First-principles data

* Lu5Si3C (P6_3/mcm, no. 193), (10-12) slab: r²SCAN γ_surf 1.30 J m⁻²